crystal & symmetry & case & theory & remark & result \\
\hline
Mg$_3$PtAl$_3$Ge$_2$ (magnesium platinum aluminum germanide) & P$\bar{6}$2m & - & hybrid DFT (HSE06) & - & elastic constant C33 146.0 GPa; elastic constant C44 49.70 GPa; Poisson's ratio (Hill average) 0.260; longitudinal speed of sound in a polycrystal 5.456 km/s; transverse speed of sound in a polycrystal 3.109 km/s; elastic Debye temperature 395.8 K \\
KAg$_3$SnSe$_4$ (potassium silver tin selenide) & P$\bar{4}$3m & - & evGW@r²SCAN & - & theoretical smallest direct gap 2.484 eV \\
ordered In$_{0.8}$Ga$_{0.2}$Sb & Imm2 & under biaxial strain of -2.4% in the (001) plane & DFT-LDA & - & energy relative to the unstrained cell 8.361 meV/atom; mean in-plane stress, positive in tension -1.776 GPa \\
Sc-Zr-Cu compound Sc$_2$Zr$_2$Cu & I4/mmm & - & DFT (PBEsol) & without LO-TO splitting & highest zone-center phonon frequency 201 cm-1 \\
cubic BaFeO3 & Pm-3m & +2.4% biaxial strain in the (111) plane, other dimensions held & DFT (r2SCAN) & - & mean distance to the nearest neighbour 2.163 Å; shortest distance from Fe to its first shell of neighbours 2.001 Å; longest distance from Fe to its first shell of neighbours 2.001 Å \\
VSe (vanadium selenide) & P$\bar{6}$m2 & - & hybrid DFT (HSE06) & - & density of states within about 0.2 eV of the Fermi level 0.528 states/eV per atom \\
W-Pt compound WPt$_2$ & Immm & under biaxial strain of +1% in the (001) plane & hybrid DFT (HSE06) & - & density of states within about 0.2 eV of the Fermi level 0.428 states/eV per atom; mean Fermi velocity 6.897 10⁵ m/s; energy relative to the unstrained cell 5.870 meV/atom; mean in-plane stress, positive in tension 6.229 GPa \\
Ba$_2$SrCaSb$_2$ (barium strontium calcium antimonide) & P$\bar{4}$m2 & - & WC & doubtful: it includes the strain energy of another functional's geometry & formation energy -0.8 eV/atom \\